First-principles data

HSE06 gives PbHg2F6 (Immm) a theoretical smallest direct gap of 4.04 eV.
r2SCAN gives ZnAl2Se4 (I-4) a net magnetization of 0.00 μB/atom.
r2SCAN predicts that LiMgPd (P4mm) has a volume per atom of 16.4 Å³/atom.
r2SCAN predicts that ZrAlSb (P4/nmm) has a bulk elastic modulus of 90 GPa.